Computed values

| Formula | Space group | Theory | Formation energy from the elements [eV per atom] |
|---|---|---|---|
| XeTe2O2F10 | P21/c | r²SCAN+rVV10 | -1.73 |
| Fe2Ba2OS2F2 | I4/mmm | r²SCAN | -2.36 |
| SnBaO2 | Pbcm | r²SCANh | -2.19 |
| Bi2SnHg | I-42d | r²SCAN+rVV10 | 0.14 |
| Sn2Rh3Si | P1 | r²SCAN | -0.52 |
| Ni3(BO3)2 | Pnnm | r²SCAN+U | -1.90 |
| Sb4SiTe7 | P-3m1 | r²SCAN+D4 | -0.06 |
| Zn8O14B3H3 | R32 | r²SCANh | -1.82 |